{"compound": "CoNiSi2 (010)", "space_group": "No. 26", "system": "thickness t = 5.8 Å", "method": "DFT-PBE", "mean distance to the nearest neighbour [Å]": 2.232, "distance between the film's outermost nuclei [Å]": 4.856, "shortest distance between two atoms [Å]": 2.201}
{"compound": "hafnium dioxide (101)", "space_group": "No. 137", "system": "thickness t = 11.7 Å", "method": "DFT-PBEsol", "mean distance to the nearest neighbour [Å]": 2.063, "distance between the film's outermost nuclei [Å]": 10.35, "shortest distance between two atoms [Å]": 2.039}
{"compound": "LiPN2 (110)", "space_group": "No. 122", "system": "thickness t = 8.1 Å", "method": "DFT-PBE", "mean distance to the nearest neighbour [Å]": 1.714, "distance between the film's outermost nuclei [Å]": 7.179, "shortest distance between two atoms [Å]": 1.528}
{"compound": "AlB2", "system": "(10-11) film, about 12 Å thick, with Zr for the outermost Al", "method": "DFT-PBEsol", "mean distance to the nearest neighbour [Å]": 1.909, "height between the outermost atoms [Å]": 10.58, "distance from a replaced site to the nearest atom of the rest of the film [Å]": 2.313}
{"compound": "Ru", "system": "(001) film, about 10 Å thick, with Co for the outermost Ru", "method": "DFT-PBE", "mean distance to the nearest neighbour [Å]": 2.546, "height between the outermost atoms [Å]": 7.115, "distance from a replaced site to the nearest atom of the rest of the film [Å]": 2.510}
{"compound": "MoGeSi", "space_group": "I4mm", "system": "(110) surface, 4.6 Å film", "method": "DFT-PBEsol", "mean distance to the nearest neighbour [Å]": 2.517, "distance between the film's outermost nuclei [Å]": 2.553, "shortest distance between two atoms [Å]": 2.468}
{"compound": "BaS", "space_group": "P63/mmc", "system": "(11-20) surface, 6.6 Å film", "method": "DFT-r2SCAN", "mean distance to the nearest neighbour [Å]": 3.058, "distance between the film's outermost nuclei [Å]": 4.117, "shortest distance between two atoms [Å]": 3.008}
{"compound": "1T-tantalum(IV) sulfide", "system": "2D slab, 1-layer", "method": "PBE+D3(BJ)", "mean distance to the nearest neighbour [Å]": 2.471, "height between the outermost atoms [Å]": 3.083, "lattice constant a [Å]": 3.345}
{"compound": "Ga3AlPAs3 (11-20)", "space_group": "No. 160", "system": "thickness t = 4.0 Å", "method": "DFT-PBEsol", "mean distance to the nearest neighbour [Å]": 2.361, "distance between the film's outermost nuclei [Å]": 2.577, "shortest distance between two atoms [Å]": 2.289}
{"compound": "wurtzite BeSe", "space_group": "P63mc", "system": "(11-20) surface, 14.6 Å film", "method": "DFT-PBE", "mean distance to the nearest neighbour [Å]": 2.209, "distance between the film's outermost nuclei [Å]": 13.02, "shortest distance between two atoms [Å]": 2.147}
{"compound": "aluminum orthophosphate (001)", "space_group": "No. 4", "system": "thickness t = 13.5 Å", "method": "DFT-PBE", "mean distance to the nearest neighbour [Å]": 1.584, "distance between the film's outermost nuclei [Å]": 10.10, "shortest distance between two atoms [Å]": 1.506}
{"compound": "Cr2ICl2Br3", "system": "2D slab", "method": "DFT-r2SCAN", "mean distance to the nearest neighbour [Å]": 2.460, "height between the outermost atoms [Å]": 3.129, "lattice constant a [Å]": 6.231, "lattice constant b [Å]": 11.21, "mean distance from Cl to its 2 nearest neighbours [Å]": 2.367, "mean distance from I to its 2 nearest neighbours [Å]": 2.706}
{"compound": "B20 manganese silicide (001)", "space_group": "No. 198", "system": "thickness t = 6.8 Å", "method": "DFT-PBE", "mean distance to the nearest neighbour [Å]": 2.349, "distance between the film's outermost nuclei [Å]": 5.334, "shortest distance between two atoms [Å]": 2.328}
{"compound": "Ti2Ga", "system": "(10-10) film, about 8 Å thick, with Ag for the outermost Ga", "method": "DFT-PBEsol", "mean distance to the nearest neighbour [Å]": 2.563, "height between the outermost atoms [Å]": 6.580, "distance from a replaced site to the nearest atom of the rest of the film [Å]": 2.597}
{"compound": "OsSnS", "space_group": "Pmn21", "system": "(100) surface, 7.6 Å film", "method": "DFT-PBEsol", "mean distance to the nearest neighbour [Å]": 2.377, "distance between the film's outermost nuclei [Å]": 6.234, "shortest distance between two atoms [Å]": 2.224}
{"compound": "La3ScGe3 (11-20)", "space_group": "No. 187", "system": "thickness t = 4.7 Å", "method": "DFT-PBE", "mean distance to the nearest neighbour [Å]": 2.851, "distance between the film's outermost nuclei [Å]": 3.023, "shortest distance between two atoms [Å]": 2.642}
{"compound": "ZrTiCS (11-20)", "space_group": "No. 160", "system": "thickness t = 6.7 Å", "method": "DFT-PBE", "mean distance to the nearest neighbour [Å]": 2.214, "distance between the film's outermost nuclei [Å]": 5.501, "shortest distance between two atoms [Å]": 2.077}
{"compound": "Sb4AsPS4 (010)", "space_group": "No. 8", "system": "thickness t = 3.9 Å", "method": "DFT-PBEsol", "mean distance to the nearest neighbour [Å]": 2.428, "distance between the film's outermost nuclei [Å]": 4.939, "shortest distance between two atoms [Å]": 2.352}
{"compound": "Fe2CoAu (110)", "space_group": "No. 47", "system": "thickness t = 6.4 Å", "method": "DFT-PBEsol", "mean distance to the nearest neighbour [Å]": 2.430, "distance between the film's outermost nuclei [Å]": 4.432, "shortest distance between two atoms [Å]": 2.323}
{"compound": "B33 ZrNi (001)", "space_group": "No. 63", "system": "thickness t = 10.2 Å", "method": "DFT-PBE", "mean distance to the nearest neighbour [Å]": 2.592, "distance between the film's outermost nuclei [Å]": 7.994, "shortest distance between two atoms [Å]": 2.565}
{"compound": "FeNiB2 (010)", "space_group": "No. 31", "system": "thickness t = 10.4 Å", "method": "DFT-PBE", "remark": "doubtful", "mean distance to the nearest neighbour [Å]": 1.946, "distance between the film's outermost nuclei [Å]": 9.246, "shortest distance between two atoms [Å]": 1.800}
{"compound": "tantalum(IV) selenide", "space_group": "No. 194", "system": "2D slab, 4-layer", "method": "PBE+D3(BJ)", "mean distance to the nearest neighbour [Å]": 2.596, "height between the outermost atoms [Å]": 22.45, "mean spacing of the layers [Å]": 6.357}
{"compound": "brookite TiO2", "space_group": "Pbca", "system": "(010) surface, 13.8 Å film", "method": "DFT-PBEsol", "mean distance to the nearest neighbour [Å]": 1.865, "distance between the film's outermost nuclei [Å]": 13.38, "shortest distance between two atoms [Å]": 1.783}
{"compound": "IrPtSi2 (010)", "space_group": "No. 26", "system": "thickness t = 18.1 Å", "method": "DFT-PBEsol", "mean distance to the nearest neighbour [Å]": 2.393, "distance between the film's outermost nuclei [Å]": 16.85, "shortest distance between two atoms [Å]": 2.342}